According to ωB97M-V/SMD//B3LYP-D4, the breaking of the Si–N bond by aqueous HF in a Si(OSiH₃)₂(OH)-NHSiH₃ cluster representing silicon oxynitride (extra explicit waters: 3, etchant: 1 M, mechanism: associative, path: alternative to the lowest found) (remark: this method missed its lab check; ωB97M-V's Si-N barriers are far below those from measured etch rates) has a free energy of activation ΔG_act (25 °C, max. rise from reactants or any prior minimum) of 56.3 kJ/mol.
According to LC-ωPBE-D3(BJ)/SMD//B3LYP-D4, aqueous-phase scission of the silicon–nitrogen bond in Si(NH₂)₃-N(CH₃)SiH₃ (a molecular model for SiCN) by the F⁻ ion (extra explicit waters: 3, etchant: 1 M, mechanism: associative) (remark: this method missed its lab check; ωB97M-V's Si-N barriers are far below those from measured etch rates) has a free energy of activation ΔG_act (25 °C, max. rise from reactants or any prior minimum) of 82.2 kJ/mol and a decadic logarithm of the Eyring–Polanyi rate per bond in s⁻¹ at 25 °C with etchant at 1 mol dm⁻³ of -1.6.
At the PBE0-D3(BJ)/SMD//B3LYP-D4 level, Si–Ge bond scission in aqueous Si(GeH₃)(OH)₂-GeH₃, a molecular model of SiGe, by H2O with the aid of H₃PO₄ (extra explicit waters: 3, etchant: 1 M, mechanism: associative) (remark: this method missed its lab check; ωB97M-V's barriers for Ge and SiGe are far above those from measured etch rates) shows a free energy of activation ΔG_act (25 °C, max. rise from reactants or any prior minimum) of 79.9 kJ/mol and a decadic logarithm of the Eyring–Polanyi rate per bond in s⁻¹ at 25 °C with etchant at 1 mol dm⁻³ of -1.2.
According to LC-ωPBE-D3(BJ)/SMD//B3LYP-D4, Al–Sb bond cleavage in Al(OH)₂(H₂O)-SbH₂ (a cluster model of AlSb) by HCl in aqueous solution (extra explicit H2O: 3, etchant: 1 mol/L, preassociated, pathway: metal binds incoming ligand first) (remark: this method missed its lab check; the metal has fewer neighbors than in many solids, so may react far more easily than its film; the metal may hold too few waters; ωB97M-V's barriers on metals are below measured ones) has a free energy of activation ΔG_act (25 °C, max. rise from reactants or any prior minimum) of 42.1 kJ/mol and a log10 of the Eyring rate constant per bond (s⁻¹) at 25 °C and 1 M preassociated etchant of 5.4.
At the ωB97M-V/SMD//B3LYP-D4 level, wet-chemical scission of the organosilicate low-k model compound Si(OSiH₃)₂(CH₃)–OSiH₃ at its Si–O bond by HF combined with HCl in aqueous medium (associative reaction path, 1 M etchant as a preformed complex, 3 added explicit waters) (remark: this method missed its lab check) shows a free energy of activation ΔG_act (25 °C, max. rise from reactants or any prior minimum) of 75.4 kJ/mol and a log10 of the Eyring rate constant per bond (s⁻¹) at 25 °C and 1 M preassociated etchant of -0.4.
At the r²SCAN-D4/SMD//B3LYP-D4 level, Si cluster model SiH₂(SiH₃)-H undergoing Si-H oxidation by H₂O₂ in water (oxidation by a one-step mechanism, 1 mol dm⁻³ etchant, 3 explicit water molecules added) (remark: this method missed its lab check) shows a free energy of activation ΔG_act (25 °C, max. rise from reactants or any prior minimum) of 103.8 kJ/mol and a decadic logarithm of the Eyring–Polanyi rate per bond in s⁻¹ at 25 °C with etchant at 1 mol dm⁻³ of -5.4.
At the ωB97M-V/SMD//B3LYP-D4 level, the aqueous cleavage of the Si-O bond of SiF3-OSiH3 (a cluster model of SiO2) by F⁻ (3 further explicit waters, etchant at 1 mol/L, associative path) (remark: this method missed its lab check; rough, as its top isn't a saddle) shows a free energy of activation ΔG_act (25 °C, max. rise from reactants or any prior minimum) of 46.1 kJ/mol and a decadic logarithm of the Eyring–Polanyi rate per bond in s⁻¹ at 25 °C with etchant at 1 mol dm⁻³ of 4.7.
According to PBE0-D3(BJ)/SMD//B3LYP-D4, the wet chemical oxidation of the Ge-Si bond in SiGe (cluster model GeH(SiH₃)F-SiH₃) by HO₂⁻ in water (3 extra explicit H2O, [etchant] = 1 M, multistep oxidation pathway) (remark: this method missed its lab check; ωB97M-V's barriers for Ge and SiGe are far above those from measured etch rates) has an overall free-energy barrier ΔG‡ (25 °C, largest climb from the reactants or any earlier minimum, even an off-pathway one) of 36.1 kJ/mol and a decadic logarithm of the Eyring–Polanyi rate per bond in s⁻¹ at 25 °C with etchant at 1 mol dm⁻³ of 6.5.
At the ωB97M-V/SMD//B3LYP-D4 level, the aqueous cleavage of the Si-O bond of Si(OH)3-OSiF3 (a cluster model of SiO2) by water (3 further explicit waters, in pure water, an alternative to the lowest path found, associative path) (remark: this method missed its lab check) shows a free energy of activation ΔG_act (25 °C, max. rise from reactants or any prior minimum) of 82.2 kJ/mol.
According to ωB97M-V/C-PCM//B3LYP-D4, the aqueous cleavage of the Ge-Si bond of GeH2(OH)-SiH3 (a cluster model of SiGe) by HF2⁻ (3 further explicit waters, etchant at 1 mol/L, an alternative to the lowest path found, associative path) (remark: this method missed its lab check; ωB97M-V's barriers for Ge and SiGe are far above those from measured etch rates) has a free energy of activation ΔG_act (25 °C, max. rise from reactants or any prior minimum) of 144.6 kJ/mol.
According to ωB97M-V/C-PCM//B3LYP-D4, the aqueous cleavage of the Si-O bond of Si(OH)3-OSO2OH (a cluster model of SiO2 in sulfuric acid) by acid hydrolysis with H3O⁺ (extra explicit waters: 3, etchant: 1 M, mechanism: associative) (remark: this method missed its lab check; probably too high, as the hydronium must stay beside the bond) has a free energy of activation ΔG_act (25 °C, max. rise from reactants or any prior minimum) of 49.3 kJ/mol and a decadic logarithm of the Eyring–Polanyi rate per bond in s⁻¹ at 25 °C with etchant at 1 mol dm⁻³ of 4.2.
According to ωB97M-V/C-PCM//B3LYP-D4, the acidic hydrolysis of SiH₂(SiH₃)–Br (a cluster model for Si after halogen-based etching) at its Si–Br bond by H₃O⁺ in water (extra explicit waters: 3, etchant: 1 M, mechanism: associative) (remark: this method missed its lab check; rough, as its top isn't a saddle; probably too high, as the hydronium must stay beside the bond) has a free energy of activation ΔG_act (25 °C, max. rise from reactants or any prior minimum) of 69.2 kJ/mol and a decadic logarithm of the Eyring–Polanyi rate per bond in s⁻¹ at 25 °C with etchant at 1 mol dm⁻³ of 0.7.
According to r²SCAN-D4/SMD//B3LYP-D4, Sn-O scission by H₂SO₄(aq) in Sn(CH₃)(OH)₂-OSn(OH)₂CH₃ (Sn-oxo resist cluster model) (extra explicit H2O: 3, etchant: 1 mol/L, preassociated, pathway: metal binds incoming ligand first) (remark: this method missed its lab check; the metal has fewer neighbors than in many solids, so may react far more easily than its film; the metal may hold too few waters; ωB97M-V's barriers on metals are below measured ones; forms with a further bridge, which can be much lower, were left out) has a free energy of activation ΔG_act (25 °C, max. rise from reactants or any prior minimum) of 28.8 kJ/mol and a log10 of the Eyring rate constant per bond (s⁻¹) at 25 °C and 1 M preassociated etchant of 7.7.
At the LC-ωPBE-D3(BJ)/SMD//B3LYP-D4 level, the aqueous cleavage of the In-N bond of [In(OH)3-NH2]⁻ (a cluster model of InN in an alkali) by H2O2 (keeping its O-O bond) (3 additional explicit H₂O, etchant at 1 mol L⁻¹, path starting with binding of the new group at the metal center) (remark: this method missed its lab check; the metal has fewer neighbors than in many solids, so may react far more easily than its film; the metal may hold too few waters; ωB97M-V's barriers on metals are below measured ones) shows a free energy of activation ΔG_act (25 °C, max. rise from reactants or any prior minimum) of 36.4 kJ/mol and a decadic logarithm of the Eyring–Polanyi rate per bond in s⁻¹ at 25 °C with etchant at 1 mol dm⁻³ of 6.4.
At the ωB97M-V/C-PCM//B3LYP-D4 level, the aqueous cleavage of the Si-C bond of Si(OH)3-C2H5 (a cluster model of a low-k film, as made or after a plasma) by HF (extra explicit waters: 3, etchant: 1 M, mechanism: associative) (remark: this method missed its lab check) shows a free energy of activation ΔG_act (25 °C, max. rise from reactants or any prior minimum) of 162.4 kJ/mol and a decadic logarithm of the Eyring–Polanyi rate per bond in s⁻¹ at 25 °C with etchant at 1 mol dm⁻³ of -15.7.
At the ωB97M-V/SMD//B3LYP-D4 level, Si–O bond cleavage by aqueous HF₂⁻ in the low-k organosilicate cluster model Si(CH₃)₃-OH (microsolvated by 3 additional H2O, c(etchant) = 1 mol/L, direct path without an adduct) (remark: this method missed its lab check) shows a free energy of activation ΔG_act (25 °C, max. rise from reactants or any prior minimum) of 77.4 kJ/mol, a decadic logarithm of the Eyring–Polanyi rate per bond in s⁻¹ at 25 °C with etchant at 1 mol dm⁻³ of -0.8 and a decimal logarithm of the second-order Eyring rate coefficient per bond in dm³ mol⁻¹ s⁻¹ at 25 °C and infinite dilution of -0.8.
At the ωB97M-V/SMD//B3LYP-D4 level, In–As bond cleavage in InCl₂(H₂O)-AsH₂ (a cluster model of InAs) by HF in aqueous solution (3 additional explicit H₂O, etchant at 1 mol L⁻¹, path starting with binding of the new group at the metal center) (remark: this method missed its lab check; the metal has fewer neighbors than in many solids, so may react far more easily than its film; the metal may hold too few waters; ωB97M-V's barriers on metals are below measured ones) shows a free energy of activation ΔG_act (25 °C, max. rise from reactants or any prior minimum) of 69.1 kJ/mol and a decadic logarithm of the Eyring–Polanyi rate per bond in s⁻¹ at 25 °C with etchant at 1 mol dm⁻³ of 0.7.
At the r²SCAN-D4/SMD//B3LYP-D4 level, the oxidation of the Ge–Si bond in the SiGe cluster model GeH₂(SiH₃)-SiH₃ by H₂O₂ in aqueous solution (extra explicit H2O: 3, etchant: 1 M, path: alternative to the lowest found, mechanism: one-step oxidation) (remark: this method missed its lab check; ωB97M-V's barriers for Ge and SiGe are far above those from measured etch rates) shows a free energy of activation ΔG_act (25 °C, max. rise from reactants or any prior minimum) of 86.0 kJ/mol.
According to DLPNO-CCSD(T)/CBS//B3LYP-D4 plus ωB97M-V/SMD solvation, the aqueous cleavage of the Si-O bond of Si(OH)2F-OSiH3 (a cluster model of SiO2) by HF (no further explicit waters, etchant at 1 mol/L, associative path) (remark: this method missed its lab check) has a free energy of activation ΔG_act (25 °C, max. rise from reactants or any prior minimum) of 104.2 kJ/mol and a decadic logarithm of the Eyring–Polanyi rate per bond in s⁻¹ at 25 °C with etchant at 1 mol dm⁻³ of -5.5.
At the DLPNO-CCSD(T)/CBS//B3LYP-D4 plus ωB97M-V/SMD solvation level, the aqueous cleavage of the Si-H bond of SiH(SiH3)2-H (a cluster model of silicon) by HF with H3O⁺ (with 3 extra waters treated explicitly, 1 mol L⁻¹ preassembled etchant, direct pathway involving no adduct) (remark: this method missed its lab check) shows a free energy of activation ΔG_act (25 °C, max. rise from reactants or any prior minimum) of 112.6 kJ/mol and a log10 of the Eyring rate constant per bond (s⁻¹) at 25 °C and 1 M preassociated etchant of -6.9.
According to LC-ωPBE-D3(BJ)/SMD//B3LYP-D4, the aqueous cleavage of the Si-O bond of Si(C2H5)(OH)2-OSiH3 (a cluster model of a low-k film or a silane's monolayer) by H3PO4 (extra explicit waters: 3, etchant: 1 M, mechanism: associative, path: alternative to the lowest found) (remark: this method missed its lab check) has a free energy of activation ΔG_act (25 °C, max. rise from reactants or any prior minimum) of 83.7 kJ/mol.
At the r²SCAN-D4/SMD//B3LYP-D4 level, the aqueous cleavage of the Ge-F bond of [GeF5-F]²⁻ by water (3 further explicit waters, in pure water, dissociative path) (remark: this method missed its lab check; continuum solvation is poor at so high a charge) shows a free energy of activation ΔG_act (25 °C, max. rise from reactants or any prior minimum) of 85.3 kJ/mol and a per-bond log10 TST rate (rate in s⁻¹) in water alone at T = 25 °C of -2.1.
At the LC-ωPBE-D3(BJ)/SMD//B3LYP-D4 level, the aqueous cleavage of the Si-N bond of Si(OPO(OH)2)(OH)2-NHSiH3 (a cluster model of nitride in phosphoric acid) by acid hydrolysis with H3O⁺ (extra explicit waters: 3, etchant: 1 M, mechanism: associative) (remark: this method missed its lab check; ωB97M-V's Si-N barriers are far below those from measured etch rates) shows a free energy of activation ΔG_act (25 °C, max. rise from reactants or any prior minimum) of 23.6 kJ/mol and a decadic logarithm of the Eyring–Polanyi rate per bond in s⁻¹ at 25 °C with etchant at 1 mol dm⁻³ of 8.7.
According to ωB97M-V/SMD//B3LYP-D4, the aqueous cleavage of the Zr-N bond of Zr(OH)3-NHZr(OH)3 (a cluster model of the oxidised surface of a nitride of Zr) by HF2⁻ (3 further explicit waters, etchant at 1 mol/L, a path on which the metal first binds the new group) (remark: this method missed its lab check; rough, as its top isn't a saddle; the metal has fewer neighbors than in many solids, so may react far more easily than its film; the metal may hold too few waters; ωB97M-V's barriers on metals are below measured ones; forms with a further bridge, which can be much lower, were left out) has a free energy of activation ΔG_act (25 °C, max. rise from reactants or any prior minimum) of 65.9 kJ/mol and a decadic logarithm of the Eyring–Polanyi rate per bond in s⁻¹ at 25 °C with etchant at 1 mol dm⁻³ of 1.2.
According to DLPNO-CCSD(T)/CBS//B3LYP-D4 plus ωB97M-V/SMD solvation, the aqueous oxidation of the Si-Si bond of SiH3-SiH3 (a cluster model of silicon) by H2O2 with F⁻ (microsolvated by 3 additional waters, 1 M etchant with its components preassociated, oxidation via a stepwise route) (remark: this method missed its lab check) has a free energy of activation ΔG_act (25 °C, max. rise from reactants or any prior minimum) of 98.8 kJ/mol and a log10 of the Eyring rate constant per bond (s⁻¹) at 25 °C and 1 M preassociated etchant of -4.5.
According to r²SCAN-D4/SMD//B3LYP-D4, Si cluster model SiH(SiH₃)₂-H undergoing Si-H oxidation by H₂SO₅ in water (+3 explicit H2O, [preassociated etchant] = 1 M, one-step oxidation) (remark: this method missed its lab check; B3LYP-D4 and ωB97M-V disagree, so the saddle may be misplaced) has a free energy of activation ΔG_act (25 °C, max. rise from reactants or any prior minimum) of 80.5 kJ/mol and a log10 of the Eyring rate constant per bond (s⁻¹) at 25 °C and 1 M preassociated etchant of -1.3.
At the DLPNO-CCSD(T)/CBS//B3LYP-D4 plus ωB97M-V/SMD solvation level, Si–Si oxidation by HO₂⁻(aq) in silicon modeled as the SiH(SiH₃)F-SiH₃ cluster (3 extra explicit H2O, [etchant] = 1 M, multistep oxidation pathway) (remark: this method missed its lab check; rough, as its top isn't a saddle) shows an overall free-energy barrier ΔG‡ (25 °C, largest climb from the reactants or any earlier minimum, even an off-pathway one) of 33.8 kJ/mol and a decadic logarithm of the Eyring–Polanyi rate per bond in s⁻¹ at 25 °C with etchant at 1 mol dm⁻³ of 6.9.
According to PBE0-D3(BJ)/SMD//B3LYP-D4, the aqueous cleavage of the Si-N bond of Si(NHSiH3)2(NH2)-NHSiH3 (a cluster model of silicon nitride) by water (helped by H3PO4) (3 further explicit waters, etchant at 1 mol/L, associative path) (remark: this method missed its lab check; probably overstates the barrier, as another protonated group would leave first; another path, with a much lower barrier, may be taken instead; ωB97M-V's Si-N barriers are far below those from measured etch rates) has an overall free-energy barrier ΔG‡ (25 °C, largest climb from the reactants or any earlier minimum, even an off-pathway one) of 55.5 kJ/mol and a decadic logarithm of the Eyring–Polanyi rate per bond in s⁻¹ at 25 °C with etchant at 1 mol dm⁻³ of 3.1.
According to r²SCAN-D4/SMD//B3LYP-D4, ethylenediamine-assisted hydrolysis of the Si–N bond in the silicon nitride cluster model SiF₃-N(SiH₃)₂ in aqueous solution (extra explicit waters: 3, etchant: 1 M, mechanism: associative) (remark: this method missed its lab check; ωB97M-V's Si-N barriers are far below those from measured etch rates) has a free energy of activation ΔG_act (25 °C, max. rise from reactants or any prior minimum) of 39.7 kJ/mol and a decadic logarithm of the Eyring–Polanyi rate per bond in s⁻¹ at 25 °C with etchant at 1 mol dm⁻³ of 5.8.
At the r²SCAN-D4/SMD//B3LYP-D4 level, the wet-etch step in which aqueous OH⁻ breaks the Ge-Si bond of the SiGe cluster model Ge(SiH₃)F₂-SiH₃ (extra explicit waters: 3, etchant: 1 M, mechanism: associative) (remark: this method missed its lab check; ωB97M-V's barriers for Ge and SiGe are far above those from measured etch rates) shows a free energy of activation ΔG_act (25 °C, max. rise from reactants or any prior minimum) of 109.5 kJ/mol and a decadic logarithm of the Eyring–Polanyi rate per bond in s⁻¹ at 25 °C with etchant at 1 mol dm⁻³ of -6.4.
At the PBE0-D3(BJ)/SMD//B3LYP-D4 level, the aqueous cleavage of the Ge-O bond of Ge(OH)3-OSiH3 (a cluster model of SiGe's oxide) by Cl⁻ (3 further explicit waters, etchant at 1 mol/L, associative path) (remark: this method missed its lab check) shows a free energy of activation ΔG_act (25 °C, max. rise from reactants or any prior minimum) of 76.4 kJ/mol and a decadic logarithm of the Eyring–Polanyi rate per bond in s⁻¹ at 25 °C with etchant at 1 mol dm⁻³ of -0.6.
At the PBE0-D3(BJ)/SMD//B3LYP-D4 level, Si–N bond scission in Si(NH₂)₃-NHCH₃, a molecular model of SiCN, via acidic hydrolysis with H₃O⁺ in water (extra explicit waters: 3, etchant: 1 M, mechanism: associative) (remark: this method missed its lab check; probably overstates the barrier, as another protonated group would leave first; ωB97M-V's Si-N barriers are far below those from measured etch rates) shows a free energy of activation ΔG_act (25 °C, max. rise from reactants or any prior minimum) of 40.6 kJ/mol and a decadic logarithm of the Eyring–Polanyi rate per bond in s⁻¹ at 25 °C with etchant at 1 mol dm⁻³ of 5.7.